First-principles data

* amorphous oxide of In and Zn in the atomic ratio 1:1, In atom (bonded to 5 O; to 6 O without the defect; 2.61 Å from the defect) at an O vacancy (charge +2; the missing O was bonded to 3 In; nearest metals In at 1.9 Å, In at 2.1 Å, In at 2.6 Å, Zn at 2.9 Å and Zn at 3.3 Å): HSE06 on r2SCAN geometries (remark: such values missed their lab check, which had only other elements; a learned potential made the glass) quadrupole coupling C_Q of ¹¹⁵In -178 MHz
* amorphous In-Ga-Zn-O (In:Ga:Zn = 2:1:3), In atom (bonded to 5 O; 3.08 Å from the defect) (the higher in coupling of 2 such) at an O vacancy holding one H (charge -1; as H on metal; the missing O was bonded to 1 In, 2 Ga and 1 Zn; nearest metals Ga at 1.3 Å, In at 1.7 Å, Zn at 2.7 Å, Ga at 3.1 Å and Zn at 3.3 Å): LAK on r2SCAN geometries (remark: such values missed their lab check, which had only other elements; a learned potential made the glass; metals trap two of the electrons, and in HSE06 such forms are almost never as stable as charge +1) quadrupole coupling C_Q of ¹¹⁵In 182 MHz
* In2O3 in the amorphous state, In atom (bonded to 6 O; 2.73 Å from the defect) at interstitial H (charge +1; as a hydroxyl; nearest metals In at 2.5 Å, In at 2.6 Å, In at 2.7 Å, In at 2.7 Å and In at 2.7 Å): HSE06 on r2SCAN geometries (remark: such values missed their lab check, which had only other elements; a learned potential made the glass) quadrupole coupling C_Q of ¹¹⁵In 373 MHz
* amorphous In-Ga-Zn-O (In:Ga:Zn = 10:1:1), In atom (bonded to 6 O; 2.60 Å from the defect) at interstitial H (charge +1; as a hydroxyl; nearest metals In at 2.6 Å, In at 2.6 Å, Ga at 2.7 Å, In at 3.1 Å and Zn at 3.2 Å): LAK on r2SCAN geometries (remark: such values missed their lab check, which had only other elements; a learned potential made the glass) quadrupole coupling C_Q of ¹¹⁵In 146 MHz
* a-InGaZnO4 obtained at a quenching rate of 3 K ps⁻¹, In atom (bonded to 6 O at 2.05 to 2.42 Å), defect-free, melt-quenched sample 3: LAK on r2SCAN geometries (remark: such values missed their lab check, which had only other elements; a learned potential made the glass) quadrupole coupling C_Q of ¹¹⁵In 274 MHz
* amorphous In-Ga-Zn oxide (In:Ga:Zn = 3:1:2), In atom (bonded to 6 O; 2.69 Å from the defect) at interstitial H (charge -1; as a hydroxyl; nearest metals Zn at 2.3 Å, In at 2.4 Å, In at 2.7 Å, In at 2.8 Å and In at 3.0 Å): HSE06 on r2SCAN geometries (remark: such values missed their lab check, which had only other elements; a learned potential made the glass; metals trap two of the electrons, and in HSE06 such forms are almost never as stable as charge +1; includes a lasting rearrangement of the glass; the sign means little, as η is near 1) quadrupole coupling C_Q of ¹¹⁵In -162 MHz
* amorphous oxide of In and Ga in the atomic ratio 3:1, In atom (bonded to 5 O; 3.79 Å from the defect) at interstitial H (charge +1; as a hydroxyl; nearest metals Ga at 2.5 Å, In at 2.7 Å, Ga at 2.9 Å, Ga at 3.2 Å and In at 3.2 Å): r2SCAN meta-GGA (remark: such values missed their lab check, which had only other elements; a learned potential made the glass) quadrupole coupling C_Q of ¹¹⁵In -163 MHz, field-gradient asymmetry η 0.42
* amorphous In-Ga-Zn-O (In:Ga:Zn = 4:1:1), In atom (bonded to 5 O at 2.07 to 2.22 Å), defect-free, melt-quenched sample 2: LAK on r2SCAN geometries (remark: such values missed their lab check, which had only other elements; a learned potential made the glass) quadrupole coupling C_Q of ¹¹⁵In 260 MHz
* amorphous oxide of In and Ga in the atomic ratio 1:1, In atom (bonded to 6 O at 2.09 to 2.27 Å), defect-free, melt-quenched sample 3: r2SCAN meta-GGA (remark: such values missed their lab check, which had only other elements; a learned potential made the glass) quadrupole coupling C_Q of ¹¹⁵In 188 MHz, field-gradient asymmetry η 0.38
* amorphous In-Ga-Zn-O (In:Ga:Zn = 3:1:1), In atom (bonded to 6 O at 2.17 to 2.30 Å), defect-free, melt-quenched sample 2: r2SCAN with semicore states (remark: such values missed their lab check, which had only other elements; a learned potential made the glass; the sign means little, as η is near 1) quadrupole coupling C_Q of ¹¹⁵In 119 MHz
* amorphous In-Zn oxide (In:Zn = 5:1), In atom (bonded to 5 O and 1 H; to 6 O without the defect; 2.03 Å from the defect) at an O vacancy holding one H (charge +1; as H on metal; the missing O was bonded to 4 In; nearest metals In at 2.0 Å, In at 2.2 Å, In at 2.8 Å, In at 3.0 Å and In at 3.6 Å): r2SCAN meta-GGA (remark: such values missed their lab check, which had only other elements; a learned potential made the glass) quadrupole coupling C_Q of ¹¹⁵In 60 MHz, field-gradient asymmetry η 0.73
* amorphous In-Ga-Zn-O (In:Ga:Zn = 1:2:1), In atom (neighbours O at 2.03, 2.12, 2.14, 2.16, 2.26 and 2.59 Å; nearest metal Ga at 3.24 Å; 2.59 Å from the defect) at interstitial H (charge +1; as a hydroxyl; nearest metals In at 2.5 Å, Ga at 2.5 Å, In at 2.6 Å, Ga at 3.0 Å and Ga at 3.0 Å): r2SCAN meta-GGA (remark: such values missed their lab check, which had only other elements; a learned potential made the glass; includes a lasting rearrangement of the glass) quadrupole coupling C_Q of ¹¹⁵In -276 MHz, field-gradient asymmetry η 0.55
* amorphous In-Ga-Zn-O (In:Ga:Zn = 4:2:3), In atom (bonded to 6 O at 2.07 to 2.35 Å), defect-free, melt-quenched sample 1: r2SCAN meta-GGA (remark: such values missed their lab check, which had only other elements; a learned potential made the glass) quadrupole coupling C_Q of ¹¹⁵In -289 MHz, field-gradient asymmetry η 0.17
* amorphous oxide of In and Zn in the atomic ratio 1:3, In atom (bonded to 5 O at 2.13 to 2.22 Å), defect-free, melt-quenched sample 1: HSE06 on r2SCAN geometries (remark: such values missed their lab check, which had only other elements; a learned potential made the glass) quadrupole coupling C_Q of ¹¹⁵In 220 MHz
* amorphous In-Zn oxide (In:Zn = 1:5), In atom (bonded to 5 O; 2.70 Å from the defect) at interstitial H (charge -1; as a hydroxyl; nearest metals Zn at 2.4 Å, Zn at 2.5 Å, Zn at 2.5 Å, Zn at 2.6 Å and Zn at 2.7 Å): HSE06 on r2SCAN geometries (remark: such values missed their lab check, which had only other elements; a learned potential made the glass; metals trap two of the electrons, and in HSE06 such forms are almost never as stable as charge +1; includes a lasting rearrangement of the glass) quadrupole coupling C_Q of ¹¹⁵In -381 MHz
* amorphous In-Ga-Zn-O (In:Ga:Zn = 5:1:3), In atom (bonded to 6 O at 2.10 to 2.31 Å), defect-free, melt-quenched sample 2: HSE06 on r2SCAN geometries (remark: such values missed their lab check, which had only other elements; a learned potential made the glass) quadrupole coupling C_Q of ¹¹⁵In -103 MHz
* amorphous oxide of In and Ga in the atomic ratio 1:2, In atom (bonded to 5 O; 2.63 Å from the defect) at interstitial H (charge -1; as a hydroxyl; nearest metals In at 2.6 Å, In at 2.7 Å, Ga at 2.9 Å, Ga at 3.0 Å and Ga at 3.2 Å): HSE06 on r2SCAN geometries (remark: such values missed their lab check, which had only other elements; a learned potential made the glass; metals trap two of the electrons, and in HSE06 such forms are almost never as stable as charge +1; includes a lasting rearrangement of the glass; the sign means little, as η is near 1) quadrupole coupling C_Q of ¹¹⁵In 327 MHz
* amorphous In-Ga-Zn-O (In:Ga:Zn = 2:1:1), In atom (bonded to 6 O; 3.76 Å from the defect) at interstitial H (charge +1; as a hydroxyl; nearest metals Zn at 2.5 Å, Ga at 2.5 Å, In at 2.6 Å, Ga at 2.7 Å and In at 2.8 Å): r2SCAN meta-GGA (remark: such values missed their lab check, which had only other elements; a learned potential made the glass) quadrupole coupling C_Q of ¹¹⁵In -109 MHz, field-gradient asymmetry η 0.42
* amorphous In-Ga-Zn oxide (In:Ga:Zn = 3:2:1), In atom (bonded to 6 O at 2.11 to 2.34 Å), defect-free, quenched sample 1: HSE06 on r2SCAN geometries (remark: such values missed their lab check, which had only other elements; a learned potential made the glass) quadrupole coupling C_Q of ¹¹⁵In -77 MHz
* amorphous In-Ga-Zn-O (In:Ga:Zn = 5:1:6), In atom (with a share of the trapped electrons; neighbours O at 2.15, 2.21, 2.24 and 2.26 Å; nearest metal Zn at 2.72 Å; 4.64 Å from the defect) at an O vacancy holding one H (charge -1; as H on metal; the missing O was bonded to 1 In, 1 Ga and 2 Zn; nearest metals Zn at 1.9 Å, Ga at 1.9 Å, In at 2.2 Å, Zn at 2.3 Å and Zn at 3.4 Å): LAK on r2SCAN geometries (remark: such values missed their lab check, which had only other elements; a learned potential made the glass; it may ionize in a larger cell; metals trap two of the electrons, and in HSE06 such forms are almost never as stable as charge +1) quadrupole coupling C_Q of ¹¹⁵In -128 MHz, field-gradient asymmetry η 0.73